Simulation summary

According to PBEsol on HSE06 geometries, a pair made of Zn at the Ga position and Zn at the Ga position (ZnGa–ZnGa) in α-gallium(III) nitride (q = -1, S = 1/2, approximate Cs symmetry) has a net spin magnetization summed over all Ga sites of 0.01 electrons, a net spin magnetization summed over all N sites of 0.91 electrons and a net spin magnetization summed over all Zn sites of 0.08 electrons.